Calculated properties

crystal  symmetry  theory  onset of direct absorption at 1 per μm [eV]  calculated onset above band gap [eV]  onset of direct absorption at 10 per μm [eV]  direct absorption at 589 nm [per μm]  efficiency of an ideal solar cell 0.5 μm thick by direct absorption [%]
C$_{7}$H$_{4}$AgNO$_{5}$  P2$_{1}$/c, #14  r2SCAN+rVV10 shifted to the HSE06 gap  3.22  0.34  3.27  0.00  2.4